Simulation summary

Q: What does HSE06 + spin-orbit coupling give for holes in AgCuAl2Se4 (I-42m)?
A: The S at carrier concentration 1e+18 cm⁻³ and T = 900 K is 723 μV K⁻¹, the S at carrier concentration 1e+19 cm⁻³ and T = 900 K is 526 μV K⁻¹, the S at carrier concentration 1e+20 cm⁻³ and T = 900 K is 333 μV K⁻¹ and the S at carrier concentration 1e+21 cm⁻³ and T = 900 K is 165 μV K⁻¹.

Task: estimate the HSE06 + spin-orbit coupling result for holes in ZrLi2F6 (#15) (remark: The holes are so heavy that they may hop rather than move in bands, which the calculation assumes).
Answer: S at carrier concentration 1e+18 cm⁻³ and T = 900 K 872 μV K⁻¹, S at carrier concentration 1e+19 cm⁻³ and T = 900 K 674 μV K⁻¹, S at carrier concentration 1e+20 cm⁻³ and T = 900 K 476 μV K⁻¹ and S at carrier concentration 1e+21 cm⁻³ and T = 900 K 279 μV K⁻¹